| Compound | Space group | System | Functional | Remark | Result |
|---|---|---|---|---|---|
| (021)-oriented Al2W3GeSi3 surface | C2 | - | r²SCAN | - | specific surface energy 2.1 J/m2 |
| In8Cu7GeS16 | I-4 | - | r2SCANh | - | calculated band gap 0.0 eV |
| V2NbC2 | R-3m | S interstitial defect | r²SCAN | - | binding energy for single-S insertion -1.38 eV; volume change on inserting one S atom 13.8 Å³; net cell magnetic moment change ΔM for one added S atom 0.00 Bohr magnetons |
| Ir3Ca2O8 | C2/m | - | HSE06 | - | calculated E_g (direct) 1.51 eV |
| TcAlGe | I4/mmm | - | r²SCAN | - | net magnetization 0.0 μB/atom |
| CeNBr | P4/nmm | interstitial Zn | r2SCAN, against HSE06's band edges | relaxed again to a c axis 13% longer than its try's | trap depth of the deepest defect level, relative to the nearest band edge 0.46 eV |
| lithium tetracyanoborate | P-43m | - | r2SCAN+rVV10 | - | formation energy 0.0 eV/atom |
| Ti2Hf2N3 | C2/m | - | r²SCAN | - | elongation of the equilibrium crystal habit 1.09; flatness of the crystal's equilibrium form 1.04; surface area fraction of the dominant form on the equilibrium crystal shape 66 %; average surface energy of the equilibrium crystal shape 1.80 J/m2; formation energy of a 5 nm nanoparticle -1.550 eV/atom; particle sphericity from the Wulff construction 0.83 |
| (112)-oriented SnSr3Cl8 surface | I4/mmm | - | r²SCAN | - | ionisation energy 7.1 eV |
| (010)-oriented ordered In0.5Al0.5N surface | Pna2_1 | - | r²SCAN | - | specific surface energy 1.9 J/m2 |
| Nb2Sn3CdO9 | Cm | - | r²SCAN | - | volume per atom 15 Å³/atom |
| InZn2PN4 | Pmn2_1 | - | HSE06 | - | calculated band gap 2.8 eV |